* bare (0001)-oriented cobalt surface, surface Co atom (bonded to 9 Co, and to 2 C of the adsorbate; 0.3 Å above the adsorbate-free surface's top heavy atom) beside the adsorbed product of the step W(CO)5* → W(CO)4* + CO* (earlier: W(CO)6 dissociates at its bond to CO), areal coverage of 1.19 per square nanometer: r2SCAN ΔSCF on r2SCAN+rVV10 geometries (remark: its lab check passed, but had no case like this; the product may have lower forms; about the mean of a spin-split line) Co 2p3/2 binding energy shift relative to the substrate peak 0.24 eV, Co 2p3/2 core-level shift excluding final-state screening, relative to the same line of the substrate -0.10 eV, ΔBE_final(Co 2p3/2) vs. substrate peak 0.34 eV